{"compound": "cubic RhLiO₂", "method": "DFT-r2SCAN", "bulk over shear modulus": 2.60, "longitudinal sound speed [km/s]": 5.71, "transverse sound speed [km/s]": 2.88, "mean sound speed [km/s]": 3.23, "Debye temperature [K]": 453, "minimum lattice thermal conductivity [W/(m K)]": 1.4}